Relaxed structures from a DFT study of the reaction O-H* + O-SiH2Me* → (O)2SiHMe* + H2 (later ligand exchange; following O-H* + SiH3Me → O-SiH2Me* + H2; the grafted Si is bonded to one O of the surface) on amorphous SiO2 with 4.1 OH per nm²

They can include metastable forms and reference structures, such as a clean host or a free molecule. Learned potentials proposed many of the starting structures, and made any amorphous part.

A slab (CH16O60Si30), relaxed in r2SCAN+rVV10 with the first 34 atoms held:
107
Lattice="12.0481 0 0 -0.1842 12.0409 0 0 0 25" pbc="T T F"
H 6.495 8.504 6
H 1.397 2.37 6.221
H 5.891 4.253 6.189
H 11.44 11.547 6.235
O 0.269 11.591 6.618
O 0.771 2.226 6.933
O 8.161 3.645 7.092
H 10.633 4.226 7.212
Si 6.606 3.958 7.436
Si 6.571 8.685 7.449
Si 0.771 0.764 7.654
O 7.192 10.182 7.744
H 2.94 4.14 7.884
Si 9.444 3.98 8.027
O 5.941 2.668 8.148
O 7.549 7.546 8.092
O 5.076 8.57 8.086
O 2.237 0.405 8.21
O 6.488 5.182 8.481
O 9.145 0.083 8.704
O 11.695 0.874 8.784
O 9.067 5.368 8.81
O 3.884 10.753 8.875
O 9.703 2.679 8.951
Si 7.654 6.183 8.968
Si 7.948 10.878 9.001
Si 3.326 0.06 9.347
Si 10.2 1.178 9.301
Si 4.285 9.267 9.312
O 8.806 9.659 9.647
O 2.968 8.441 9.835
O 6.863 11.426 10.101
O 5.329 9.28 10.562
O 2.308 11.819 10.685
Si 3.011 4.289 9.33
O 2.996 5.885 9.466
O 4.471 1.165 9.661
Si 5.366 2.516 9.669
O 4.383 3.747 9.988
O 1.804 3.572 10.146
O 7.319 6.417 10.536
Si 2.846 7.021 10.572
O 6.532 2.626 10.806
O 10.349 1.091 10.903
Si 9.198 9.47 11.214
O 1.401 6.8 11.281
O 10.688 9.982 11.497
O 11.73 3.267 11.563
O 4.132 7.027 11.574
Si 1.299 3.302 11.664
O 8.997 7.958 11.714
Si 7.107 11.489 11.705
O 9.046 3.175 11.786
Si 10.452 2.351 11.925
Si 4.958 8.4 11.909
O 7.96 0.862 12.039
Si 7.608 2.436 12.01
Si 7.651 7.083 11.964
Si 2.012 0.275 12.144
O 8.185 10.364 12.102
O 1.948 1.91 12.225
O 0.338 11.771 12.373
O 6.404 7.998 12.488
O 1.699 4.574 12.622
Si 1.176 6.119 12.74
O 5.864 11.317 12.725
O 3.962 9.253 12.846
Si 11.432 10.559 12.81
O 7.933 6.052 13.17
O 11.714 6.129 13.347
O 2.766 11.618 13.272
O 10.726 1.809 13.415
O 0.233 9.299 13.364
O 7.121 2.765 13.518
O 1.966 7.158 13.722
O 10.368 11.207 13.871
Si 3.371 10.27 13.959
Si 1.176 8.443 14.373
Si 5.953 11.278 14.377
Si 10.295 0.667 14.48
H 8.022 10.423 14.504
Si 8.238 6.478 14.723
O 9.714 7.175 14.745
O 8.744 0.951 14.811
Si 11.205 6.591 14.841
O 6.222 0.732 14.945
Si 7.377 1.857 14.869
O 2.288 9.488 14.885
O 7.138 10.269 14.86
O 4.577 10.669 14.937
H 0.94 2.861 14.966
H 7.048 8.374 15.131
H 2.086 4.165 15.327
O 7.123 7.433 15.357
O 0.158 7.742 15.43
O 8.33 5.129 15.634
O 11.22 0.742 15.803
C 1.379 3.459 15.768
O 11.18 5.305 15.825
H 9.228 4.958 15.952
H 7.52 3.711 16.056
O 7.315 2.763 16.179
H 1.947 2.783 16.413
H 11.028 1.417 16.459
Si 0.075 4.31 16.759
H 11.16 3.322 17.322
H 0.642 5.108 17.869

A slab (CH16O60Si30), relaxed in r2SCAN+rVV10 with the first 34 atoms held:
107
Lattice="12.0481 0 0 -0.1842 12.0409 0 0 0 25" pbc="T T F"
H 6.495 8.504 6
H 1.397 2.37 6.221
H 5.891 4.253 6.189
H 11.44 11.547 6.235
O 0.269 11.591 6.618
O 0.771 2.226 6.933
O 8.161 3.645 7.092
H 10.633 4.226 7.212
Si 6.606 3.958 7.436
Si 6.571 8.685 7.449
Si 0.771 0.764 7.654
O 7.192 10.182 7.744
H 2.94 4.14 7.884
Si 9.444 3.98 8.027
O 5.941 2.668 8.148
O 7.549 7.546 8.092
O 5.076 8.57 8.086
O 2.237 0.405 8.21
O 6.488 5.182 8.481
O 9.145 0.083 8.704
O 11.695 0.874 8.784
O 9.067 5.368 8.81
O 3.884 10.753 8.875
O 9.703 2.679 8.951
Si 7.654 6.183 8.968
Si 7.948 10.878 9.001
Si 3.326 0.06 9.347
Si 10.2 1.178 9.301
Si 4.285 9.267 9.312
O 8.806 9.659 9.647
O 2.968 8.441 9.835
O 6.863 11.426 10.101
O 5.329 9.28 10.562
O 2.308 11.819 10.685
Si 3.008 4.293 9.329
O 2.997 5.888 9.468
O 4.471 1.166 9.662
Si 5.363 2.519 9.668
O 4.379 3.749 9.986
O 1.802 3.576 10.146
O 7.333 6.406 10.544
Si 2.843 7.023 10.575
O 6.53 2.646 10.803
O 10.36 1.092 10.901
Si 9.194 9.474 11.217
O 1.398 6.8 11.282
O 10.689 9.978 11.485
O 11.737 3.267 11.572
O 4.126 7.033 11.581
Si 1.305 3.305 11.666
O 8.997 7.962 11.725
Si 7.111 11.5 11.706
O 9.059 3.189 11.761
Si 10.457 2.353 11.92
Si 4.956 8.404 11.91
O 7.974 0.877 11.998
Si 7.623 2.447 11.986
Si 7.653 7.084 11.972
Si 2.009 0.28 12.139
O 8.181 10.37 12.101
O 1.957 1.913 12.224
O 0.331 11.782 12.347
O 6.403 8 12.479
O 1.704 4.575 12.625
Si 1.169 6.116 12.741
O 5.87 11.37 12.742
Si 11.456 10.546 12.786
O 3.979 9.267 12.856
O 7.92 6.08 13.212
O 11.703 6.135 13.333
O 0.282 9.296 13.316
O 2.748 11.616 13.272
O 10.705 1.807 13.415
O 7.169 2.768 13.508
O 1.967 7.142 13.731
O 10.416 11.175 13.876
Si 3.362 10.276 13.962
Si 1.176 8.435 14.365
Si 5.925 11.354 14.395
Si 10.308 0.634 14.458
O 8.722 0.815 14.722
Si 7.444 1.843 14.84
Si 8.166 6.579 14.752
O 9.714 7.048 14.836
H 8.017 10.734 14.808
H 0.966 2.743 14.898
Si 11.23 6.532 14.862
O 2.291 9.476 14.888
O 7.126 10.382 14.913
O 4.557 10.719 14.938
O 6.204 0.812 14.968
H 7.181 8.656 15.072
H 2.17 3.958 15.346
O 7.175 7.707 15.297
O 0.131 7.758 15.406
C 1.415 3.274 15.739
O 11.18 0.741 15.809
O 7.892 5.327 15.774
O 11.359 5.25 15.81
H 7.753 3.711 15.968
O 7.606 2.757 16.135
H 11.05 1.503 16.383
H 1.924 2.534 16.363
H 7.431 5.63 16.564
Si 0.127 4.165 16.724
H 11.153 3.2 17.227
H 0.71 4.862 17.894

A slab (CH16O60Si30), relaxed in r2SCAN+rVV10 with the first 34 atoms held:
107
Lattice="12.0481 0 0 -0.1842 12.0409 0 0 0 25" pbc="T T F"
H 6.495 8.504 6
H 1.397 2.37 6.221
H 5.891 4.253 6.189
H 11.44 11.547 6.236
O 0.269 11.59 6.618
O 0.771 2.226 6.933
O 8.161 3.645 7.092
H 10.634 4.226 7.212
Si 6.606 3.958 7.436
Si 6.571 8.685 7.449
Si 0.771 0.764 7.654
O 7.192 10.182 7.744
H 2.94 4.14 7.884
Si 9.444 3.98 8.027
O 5.941 2.668 8.148
O 7.549 7.546 8.092
O 5.076 8.57 8.086
O 2.237 0.405 8.21
O 6.488 5.182 8.481
O 9.145 0.083 8.704
O 11.695 0.874 8.784
O 9.067 5.368 8.81
O 3.884 10.753 8.875
O 9.703 2.679 8.951
Si 7.654 6.183 8.968
Si 7.948 10.878 9
Si 3.326 0.06 9.346
Si 10.2 1.178 9.301
Si 4.285 9.267 9.312
O 8.806 9.659 9.647
O 2.968 8.441 9.835
O 6.863 11.426 10.101
O 5.329 9.28 10.562
O 2.308 11.819 10.685
Si 3.013 4.292 9.33
O 3 5.887 9.465
O 4.471 1.165 9.661
Si 5.367 2.516 9.671
O 4.385 3.749 9.987
O 1.807 3.578 10.149
O 7.318 6.419 10.535
Si 2.848 7.021 10.573
O 6.529 2.625 10.812
O 10.352 1.094 10.902
Si 9.197 9.47 11.214
O 1.404 6.799 11.284
O 10.685 9.988 11.496
O 11.73 3.275 11.553
O 4.134 7.027 11.575
Si 1.298 3.306 11.665
O 8.999 7.957 11.714
Si 7.108 11.489 11.705
O 9.045 3.178 11.782
Si 10.454 2.36 11.917
Si 4.96 8.4 11.91
O 7.965 0.861 12.034
Si 7.61 2.433 12.012
Si 7.653 7.081 11.964
Si 2.01 0.278 12.142
O 8.182 10.361 12.103
O 1.946 1.912 12.222
O 0.334 11.778 12.371
O 6.406 7.997 12.491
O 1.696 4.575 12.629
Si 1.175 6.12 12.744
O 5.866 11.32 12.726
O 3.963 9.254 12.846
Si 11.432 10.564 12.807
O 7.936 6.044 13.164
O 11.712 6.139 13.348
O 2.764 11.62 13.27
O 10.732 1.819 13.406
O 0.239 9.306 13.354
O 7.135 2.753 13.526
O 1.966 7.16 13.726
O 10.369 11.208 13.876
Si 3.37 10.274 13.956
Si 1.176 8.448 14.368
Si 5.953 11.273 14.379
Si 10.304 0.684 14.467
H 8.011 10.399 14.483
Si 8.246 6.452 14.72
O 9.709 7.179 14.739
O 8.747 0.917 14.805
Si 11.203 6.6 14.843
Si 7.39 1.842 14.876
O 2.285 9.494 14.884
O 7.133 10.255 14.856
O 4.574 10.671 14.937
O 6.228 0.723 14.953
H 7.026 8.318 15.136
H 0.985 2.893 15.157
H 2.121 4.241 15.381
O 7.12 7.383 15.373
O 0.149 7.764 15.425
O 8.372 5.095 15.614
O 11.257 0.929 15.753
O 11.189 5.323 15.835
C 1.439 3.559 15.893
H 9.28 4.929 15.914
H 7.561 3.687 16.069
O 7.331 2.745 16.187
H 11.09 0.444 16.562
H 2.037 2.944 16.571
Si 0.144 4.462 16.852
H 11.289 3.54 17.578
H 0.745 5.423 17.807

A slab (CH16O60Si30), relaxed in r2SCAN+rVV10 with the first 34 atoms held:
107
Lattice="12.0481 0 0 -0.1842 12.0409 0 0 0 25" pbc="T T F"
H 6.495 8.504 6
H 1.397 2.37 6.221
H 5.891 4.253 6.189
H 11.44 11.547 6.235
O 0.269 11.591 6.618
O 0.771 2.226 6.933
O 8.161 3.645 7.092
H 10.633 4.226 7.212
Si 6.606 3.958 7.436
Si 6.571 8.685 7.449
Si 0.771 0.764 7.654
O 7.192 10.182 7.744
H 2.94 4.14 7.884
Si 9.444 3.98 8.027
O 5.941 2.668 8.148
O 7.549 7.546 8.092
O 5.076 8.57 8.086
O 2.237 0.405 8.21
O 6.488 5.182 8.481
O 9.145 0.083 8.704
O 11.695 0.874 8.784
O 9.067 5.368 8.81
O 3.884 10.753 8.875
O 9.703 2.679 8.951
Si 7.654 6.183 8.968
Si 7.948 10.878 9.001
Si 3.326 0.06 9.347
Si 10.2 1.178 9.301
Si 4.285 9.267 9.312
O 8.806 9.659 9.647
O 2.968 8.441 9.835
O 6.863 11.426 10.101
O 5.329 9.28 10.562
O 2.308 11.819 10.685
Si 3.012 4.29 9.33
O 2.996 5.885 9.467
O 4.471 1.165 9.66
Si 5.366 2.515 9.669
O 4.384 3.748 9.988
O 1.805 3.572 10.146
O 7.318 6.417 10.535
Si 2.846 7.021 10.573
O 6.531 2.624 10.808
O 10.349 1.091 10.903
Si 9.199 9.47 11.214
O 1.401 6.8 11.282
O 10.689 9.982 11.498
O 11.73 3.268 11.559
O 4.133 7.027 11.574
Si 1.298 3.302 11.663
O 8.998 7.958 11.713
Si 7.108 11.488 11.705
O 9.045 3.175 11.783
Si 10.452 2.353 11.922
Si 4.958 8.4 11.909
O 7.959 0.861 12.043
Si 7.608 2.435 12.011
Si 7.652 7.083 11.963
Si 2.012 0.275 12.144
O 8.185 10.364 12.101
O 1.946 1.91 12.225
O 0.338 11.771 12.374
O 6.404 7.998 12.489
O 1.699 4.574 12.623
Si 1.176 6.119 12.741
O 5.864 11.313 12.724
O 3.962 9.253 12.846
Si 11.43 10.56 12.812
O 7.935 6.051 13.169
O 2.767 11.619 13.271
O 10.726 1.814 13.413
O 11.714 6.128 13.35
O 0.23 9.3 13.368
O 7.125 2.767 13.52
O 1.965 7.159 13.723
O 10.365 11.21 13.87
Si 3.371 10.271 13.958
Si 1.176 8.445 14.374
Si 5.955 11.276 14.377
Si 10.3 0.672 14.481
H 8.028 10.43 14.528
Si 8.24 6.472 14.722
O 9.714 7.175 14.745
O 8.751 0.962 14.821
Si 11.205 6.592 14.843
O 6.228 0.73 14.94
Si 7.379 1.859 14.871
H 0.995 2.921 14.95
O 2.287 9.489 14.885
O 7.138 10.267 14.862
O 4.578 10.669 14.937
H 7.044 8.36 15.133
H 2.122 4.214 15.4
O 7.123 7.421 15.361
O 0.158 7.743 15.432
O 8.339 5.119 15.627
O 11.236 0.742 15.795
C 1.403 3.49 15.788
O 11.179 5.307 15.828
H 9.238 4.954 15.946
H 7.517 3.709 16.063
O 7.3 2.765 16.182
H 11.077 1.442 16.434
H 1.95 2.792 16.427
Si 0.061 4.301 16.762
H 11.142 3.288 17.274
H 0.584 5.075 17.91

A slab (CH14O60Si30), relaxed in r2SCAN+rVV10 with the first 34 atoms held:
105
Lattice="12.0481 0 0 -0.1842 12.0409 0 0 0 25" pbc="T T F"
H 6.495 8.504 6
H 1.397 2.37 6.221
H 5.891 4.253 6.189
H 11.44 11.547 6.235
O 0.269 11.591 6.618
O 0.771 2.226 6.933
O 8.161 3.645 7.092
H 10.633 4.226 7.212
Si 6.606 3.958 7.436
Si 6.571 8.685 7.449
Si 0.771 0.764 7.654
O 7.192 10.182 7.744
H 2.94 4.14 7.884
Si 9.444 3.98 8.027
O 5.941 2.668 8.148
O 7.549 7.546 8.092
O 5.076 8.57 8.086
O 2.237 0.405 8.21
O 6.488 5.182 8.481
O 9.145 0.083 8.704
O 11.695 0.874 8.784
O 9.067 5.368 8.81
O 3.884 10.753 8.875
O 9.703 2.679 8.951
Si 7.654 6.183 8.968
Si 7.948 10.878 9.001
Si 3.326 0.06 9.347
Si 10.2 1.178 9.301
Si 4.285 9.267 9.312
O 8.806 9.659 9.647
O 2.968 8.441 9.835
O 6.863 11.426 10.101
O 5.329 9.28 10.562
O 2.308 11.819 10.685
Si 3.012 4.298 9.333
O 3.006 5.894 9.467
O 4.472 1.164 9.66
Si 5.365 2.516 9.669
O 4.384 3.749 9.987
O 1.805 3.601 10.164
O 7.315 6.416 10.535
Si 2.849 7.023 10.58
O 6.528 2.622 10.812
O 10.345 1.089 10.901
Si 9.207 9.47 11.21
O 1.412 6.792 11.301
O 10.697 9.983 11.483
O 11.73 3.267 11.561
O 4.137 7.032 11.579
Si 1.298 3.316 11.679
O 9.002 7.956 11.703
Si 7.113 11.485 11.704
O 9.046 3.176 11.777
Si 10.454 2.351 11.919
Si 4.962 8.405 11.913
O 7.959 0.859 12.049
Si 7.612 2.434 12.008
Si 7.654 7.084 11.959
Si 2.015 0.288 12.142
O 8.194 10.362 12.101
O 1.957 1.921 12.219
O 0.337 11.793 12.367
O 6.41 7.999 12.492
O 1.682 4.576 12.66
O 5.874 11.302 12.725
Si 1.179 6.128 12.771
Si 11.443 10.567 12.792
O 3.969 9.262 12.85
O 7.941 6.049 13.163
O 0.271 9.319 13.325
O 2.776 11.633 13.266
O 10.715 1.803 13.405
O 11.715 6.166 13.375
O 7.144 2.763 13.526
O 1.973 7.176 13.741
O 10.363 11.194 13.852
Si 3.379 10.288 13.957
Si 1.189 8.475 14.368
H 8.014 10.339 14.444
Si 5.971 11.256 14.376
Si 10.32 0.654 14.473
Si 8.281 6.484 14.702
O 9.698 7.298 14.671
O 8.776 0.954 14.85
Si 11.183 6.686 14.843
O 6.257 0.711 14.941
Si 7.403 1.839 14.863
O 2.295 9.518 14.889
O 7.147 10.236 14.855
O 4.586 10.677 14.94
H 7.029 8.296 15.203
O 7.131 7.352 15.403
O 0.145 7.825 15.425
O 8.514 5.133 15.58
O 11.29 0.692 15.764
H 10.099 3.174 15.877
O 11.117 5.455 15.885
H 7.302 3.725 15.992
O 7.302 2.774 16.168
H 11.273 1.484 16.305
Si 9.844 4.542 16.367
C 9.614 4.6 18.187
H 8.765 3.981 18.481
H 9.434 5.621 18.528
H 10.503 4.224 18.696

A slab (CH14O60Si30), relaxed in r2SCAN+rVV10 with the first 34 atoms held:
105
Lattice="12.0481 0 0 -0.1842 12.0409 0 0 0 25" pbc="T T F"
H 6.495 8.504 6
H 1.397 2.37 6.221
H 5.891 4.253 6.189
H 11.44 11.547 6.235
O 0.269 11.591 6.618
O 0.771 2.226 6.933
O 8.161 3.645 7.092
H 10.633 4.226 7.212
Si 6.606 3.958 7.436
Si 6.571 8.685 7.449
Si 0.771 0.764 7.654
O 7.192 10.182 7.744
H 2.94 4.14 7.884
Si 9.444 3.98 8.027
O 5.941 2.668 8.148
O 7.549 7.546 8.092
O 5.076 8.57 8.086
O 2.237 0.405 8.21
O 6.488 5.182 8.481
O 9.145 0.083 8.704
O 11.695 0.874 8.784
O 9.067 5.368 8.81
O 3.884 10.753 8.875
O 9.703 2.679 8.951
Si 7.654 6.183 8.968
Si 7.948 10.878 9.001
Si 3.326 0.06 9.347
Si 10.2 1.178 9.301
Si 4.285 9.267 9.312
O 8.806 9.659 9.647
O 2.968 8.441 9.835
O 6.863 11.426 10.101
O 5.329 9.28 10.562
O 2.308 11.819 10.685
Si 3.011 4.298 9.333
O 3.006 5.894 9.468
O 4.472 1.164 9.661
Si 5.366 2.516 9.67
O 4.383 3.748 9.987
O 1.805 3.601 10.165
O 7.317 6.415 10.536
Si 2.849 7.023 10.581
O 6.531 2.626 10.811
O 10.348 1.087 10.901
Si 9.205 9.468 11.21
O 1.414 6.795 11.303
O 10.696 9.985 11.478
O 11.73 3.266 11.562
O 4.138 7.032 11.58
Si 1.297 3.317 11.681
O 9.002 7.955 11.703
Si 7.114 11.485 11.703
O 9.051 3.172 11.784
Si 10.457 2.346 11.923
Si 4.963 8.404 11.912
O 7.962 0.859 12.04
Si 7.614 2.433 12.007
Si 7.656 7.083 11.962
Si 2.015 0.29 12.14
O 8.194 10.363 12.102
O 1.959 1.922 12.219
O 0.335 11.794 12.365
O 6.411 8.001 12.491
O 1.676 4.578 12.66
O 5.876 11.307 12.728
Si 1.176 6.13 12.771
O 3.97 9.262 12.849
Si 11.448 10.562 12.785
O 7.941 6.052 13.169
O 0.287 9.318 13.307
O 2.773 11.633 13.266
O 10.73 1.788 13.404
O 11.71 6.184 13.368
O 7.145 2.756 13.525
O 1.976 7.171 13.745
O 10.379 11.176 13.867
Si 3.381 10.289 13.954
Si 1.193 8.473 14.359
H 8.011 10.344 14.442
Si 5.97 11.262 14.378
Si 10.325 0.652 14.471
Si 8.276 6.492 14.711
O 9.69 7.314 14.667
O 8.77 0.92 14.821
Si 11.175 6.698 14.838
O 6.254 0.714 14.949
Si 7.412 1.832 14.86
O 2.293 9.521 14.888
O 7.146 10.24 14.857
O 4.585 10.679 14.939
H 7.022 8.306 15.196
O 7.121 7.364 15.401
O 0.136 7.845 15.417
H 10.103 3.192 15.607
O 8.507 5.152 15.599
O 11.273 0.834 15.769
O 11.115 5.47 15.877
H 7.338 3.719 15.995
O 7.333 2.767 16.164
H 11.505 0.056 16.277
Si 9.867 4.475 16.274
C 9.697 4.349 18.097
H 8.874 3.684 18.359
H 10.615 3.947 18.531
H 9.51 5.329 18.54

A slab (CH14O60Si30), relaxed in r2SCAN+rVV10 with the first 34 atoms held:
105
Lattice="12.0481 0 0 -0.1842 12.0409 0 0 0 25" pbc="T T F"
H 6.495 8.504 6
H 1.397 2.37 6.221
H 5.891 4.253 6.189
H 11.44 11.547 6.235
O 0.269 11.591 6.618
O 0.771 2.226 6.933
O 8.161 3.645 7.092
H 10.633 4.226 7.212
Si 6.606 3.958 7.436
Si 6.571 8.685 7.449
Si 0.771 0.764 7.654
O 7.192 10.182 7.744
H 2.94 4.14 7.884
Si 9.444 3.98 8.027
O 5.941 2.668 8.148
O 7.549 7.546 8.092
O 5.076 8.57 8.086
O 2.237 0.405 8.21
O 6.488 5.182 8.481
O 9.145 0.083 8.704
O 11.695 0.874 8.784
O 9.067 5.368 8.81
O 3.884 10.753 8.875
O 9.703 2.679 8.951
Si 7.654 6.183 8.968
Si 7.948 10.878 9.001
Si 3.326 0.06 9.347
Si 10.2 1.178 9.301
Si 4.285 9.267 9.312
O 8.806 9.659 9.647
O 2.968 8.441 9.835
O 6.863 11.426 10.101
O 5.329 9.28 10.562
O 2.308 11.819 10.685
Si 3.012 4.298 9.333
O 3.003 5.893 9.469
O 4.471 1.165 9.66
Si 5.365 2.516 9.669
O 4.384 3.749 9.987
O 1.805 3.599 10.164
O 7.314 6.417 10.534
Si 2.848 7.024 10.581
O 6.528 2.622 10.812
O 10.346 1.089 10.901
Si 9.207 9.469 11.21
O 1.411 6.794 11.302
O 10.697 9.984 11.482
O 11.729 3.27 11.56
O 4.137 7.032 11.58
Si 1.297 3.316 11.679
O 9.001 7.955 11.703
Si 7.114 11.484 11.704
O 9.045 3.176 11.775
Si 10.453 2.353 11.919
Si 4.961 8.405 11.913
O 7.96 0.859 12.049
Si 7.612 2.433 12.008
Si 7.654 7.085 11.958
Si 2.015 0.288 12.142
O 8.193 10.361 12.1
O 1.956 1.921 12.221
O 0.336 11.793 12.367
O 6.409 7.999 12.493
O 1.681 4.577 12.658
O 5.875 11.302 12.727
Si 1.179 6.129 12.772
O 3.969 9.263 12.849
Si 11.441 10.568 12.792
O 7.942 6.047 13.16
O 0.27 9.32 13.326
O 2.776 11.633 13.265
O 10.716 1.807 13.406
O 11.715 6.164 13.378
O 7.145 2.762 13.526
O 1.972 7.177 13.742
O 10.362 11.196 13.851
Si 3.379 10.289 13.956
Si 1.189 8.477 14.368
Si 5.972 11.256 14.377
Si 10.322 0.657 14.472
H 8.023 10.353 14.482
Si 8.281 6.477 14.7
O 9.697 7.293 14.673
Si 11.184 6.685 14.845
O 6.259 0.71 14.943
O 8.778 0.956 14.852
Si 7.404 1.84 14.864
O 2.295 9.519 14.889
O 7.144 10.233 14.86
O 4.586 10.676 14.939
H 7.024 8.282 15.204
O 7.131 7.34 15.406
O 0.143 7.828 15.425
O 8.519 5.123 15.573
O 11.295 0.693 15.761
H 10.102 3.173 15.949
O 11.12 5.456 15.89
H 7.322 3.727 15.986
O 7.297 2.778 16.167
H 11.3 1.494 16.289
Si 9.843 4.558 16.39
C 9.589 4.679 18.203
H 8.755 4.046 18.512
H 9.369 5.708 18.497
H 10.482 4.356 18.742

A slab (CH14O60Si30), relaxed in r2SCAN+rVV10 with the first 34 atoms held:
105
Lattice="12.0481 0 0 -0.1842 12.0409 0 0 0 25" pbc="T T F"
H 6.495 8.504 6
H 1.397 2.37 6.221
H 5.891 4.253 6.189
H 11.44 11.547 6.236
O 0.269 11.59 6.618
O 0.771 2.226 6.933
O 8.161 3.645 7.092
H 10.634 4.226 7.212
Si 6.606 3.958 7.436
Si 6.571 8.685 7.449
Si 0.771 0.764 7.654
O 7.192 10.182 7.744
H 2.94 4.14 7.884
Si 9.444 3.98 8.027
O 5.941 2.668 8.148
O 7.549 7.546 8.092
O 5.076 8.57 8.086
O 2.237 0.405 8.21
O 6.488 5.182 8.481
O 9.145 0.083 8.704
O 11.695 0.874 8.784
O 9.067 5.368 8.81
O 3.884 10.753 8.875
O 9.703 2.679 8.951
Si 7.654 6.183 8.968
Si 7.948 10.878 9
Si 3.326 0.06 9.346
Si 10.2 1.178 9.301
Si 4.285 9.267 9.312
O 8.806 9.659 9.647
O 2.968 8.441 9.835
O 6.863 11.426 10.101
O 5.329 9.28 10.562
O 2.308 11.819 10.685
Si 3.012 4.298 9.333
O 3.005 5.893 9.467
O 4.471 1.164 9.66
Si 5.364 2.516 9.669
O 4.383 3.748 9.987
O 1.805 3.6 10.164
O 7.314 6.418 10.534
Si 2.849 7.023 10.58
O 6.528 2.621 10.812
O 10.346 1.09 10.902
Si 9.206 9.469 11.21
O 1.412 6.792 11.3
O 10.697 9.985 11.482
O 11.729 3.269 11.56
O 4.137 7.031 11.58
Si 1.297 3.316 11.679
O 9.001 7.955 11.703
Si 7.113 11.483 11.704
O 9.045 3.175 11.774
Si 10.453 2.353 11.919
Si 4.962 8.404 11.913
Si 7.612 2.433 12.008
Si 7.654 7.085 11.958
Si 2.015 0.288 12.141
O 7.959 0.858 12.05
O 8.192 10.36 12.099
O 1.956 1.921 12.219
O 0.335 11.794 12.367
O 6.41 7.998 12.494
O 1.682 4.577 12.658
O 5.875 11.301 12.727
Si 1.179 6.129 12.77
O 3.969 9.262 12.849
Si 11.439 10.57 12.792
O 7.942 6.044 13.158
O 0.267 9.323 13.328
O 2.775 11.632 13.265
O 10.713 1.81 13.408
O 11.715 6.164 13.374
O 7.144 2.763 13.525
O 1.97 7.178 13.74
O 10.359 11.2 13.849
Si 3.378 10.288 13.956
Si 1.187 8.477 14.367
Si 5.971 11.256 14.377
Si 10.319 0.66 14.474
H 8.026 10.362 14.499
Si 8.283 6.469 14.698
O 9.696 7.288 14.676
Si 11.185 6.682 14.842
O 6.257 0.711 14.941
O 8.776 0.96 14.856
Si 7.4 1.842 14.865
O 2.294 9.518 14.888
O 7.142 10.234 14.864
O 4.585 10.676 14.939
H 7.021 8.269 15.206
O 7.131 7.327 15.409
O 0.142 7.825 15.424
O 8.524 5.113 15.567
O 11.292 0.691 15.763
O 11.125 5.449 15.883
H 10.098 3.17 16.006
H 7.326 3.728 15.987
O 7.286 2.779 16.167
H 11.277 1.478 16.312
Si 9.844 4.568 16.405
C 9.581 4.747 18.213
H 8.734 4.139 18.534
H 9.377 5.787 18.473
H 10.464 4.425 18.769

A slab (CH14O60Si30), relaxed in r2SCAN+rVV10 with the first 34 atoms held:
105
Lattice="12.0481 0 0 -0.1842 12.0409 0 0 0 25" pbc="T T F"
H 6.495 8.504 6
H 1.397 2.37 6.221
H 5.891 4.253 6.189
H 11.44 11.547 6.236
O 0.269 11.59 6.618
O 0.771 2.226 6.933
O 8.161 3.645 7.092
H 10.634 4.226 7.212
Si 6.606 3.958 7.436
Si 6.571 8.685 7.449
Si 0.771 0.764 7.654
O 7.192 10.182 7.744
H 2.94 4.14 7.884
Si 9.444 3.98 8.027
O 5.941 2.668 8.148
O 7.549 7.546 8.092
O 5.076 8.57 8.086
O 2.237 0.405 8.21
O 6.488 5.182 8.481
O 9.145 0.083 8.704
O 11.695 0.874 8.784
O 9.067 5.368 8.81
O 3.884 10.753 8.875
O 9.703 2.679 8.951
Si 7.654 6.183 8.968
Si 7.948 10.878 9
Si 3.326 0.06 9.346
Si 10.2 1.178 9.301
Si 4.285 9.267 9.312
O 8.806 9.659 9.647
O 2.968 8.441 9.835
O 6.863 11.426 10.101
O 5.329 9.28 10.562
O 2.308 11.819 10.685
Si 3.011 4.297 9.333
O 3.005 5.893 9.467
O 4.472 1.164 9.66
Si 5.364 2.516 9.669
O 4.383 3.748 9.987
O 1.805 3.599 10.163
O 7.314 6.417 10.534
Si 2.848 7.023 10.58
O 6.528 2.621 10.811
O 10.346 1.089 10.902
Si 9.206 9.469 11.21
O 1.411 6.793 11.3
O 10.697 9.985 11.481
O 11.729 3.268 11.561
O 4.137 7.031 11.58
Si 1.297 3.316 11.679
O 9.001 7.955 11.703
Si 7.113 11.484 11.704
O 9.045 3.175 11.775
Si 10.453 2.352 11.92
Si 4.961 8.404 11.913
Si 7.612 2.433 12.008
Si 7.654 7.084 11.958
Si 2.015 0.288 12.142
O 7.959 0.858 12.05
O 8.192 10.36 12.1
O 1.957 1.921 12.22
O 0.336 11.794 12.367
O 6.409 7.998 12.493
O 1.681 4.577 12.658
O 5.874 11.302 12.726
Si 1.179 6.129 12.769
O 3.969 9.261 12.849
Si 11.439 10.57 12.792
O 7.942 6.044 13.159
O 0.266 9.322 13.328
O 2.775 11.632 13.265
O 10.714 1.809 13.409
O 11.714 6.164 13.373
O 7.142 2.763 13.524
O 1.97 7.178 13.74
O 10.359 11.2 13.848
Si 3.378 10.288 13.956
Si 1.187 8.477 14.367
Si 5.971 11.256 14.377
Si 10.317 0.659 14.475
H 8.023 10.353 14.479
Si 8.282 6.471 14.699
O 9.696 7.289 14.676
Si 11.184 6.682 14.841
O 6.255 0.711 14.942
O 8.775 0.963 14.854
Si 7.398 1.843 14.864
O 2.294 9.518 14.888
O 7.144 10.236 14.861
O 4.585 10.675 14.939
H 7.022 8.273 15.205
O 7.131 7.331 15.408
O 0.142 7.824 15.424
O 8.521 5.116 15.57
O 11.287 0.688 15.766
O 11.123 5.448 15.882
H 10.094 3.171 15.999
H 7.326 3.73 15.986
O 7.283 2.781 16.166
H 11.255 1.465 16.328
Si 9.843 4.567 16.404
C 9.586 4.74 18.213
H 8.729 4.144 18.533
H 9.399 5.783 18.479
H 10.464 4.401 18.765
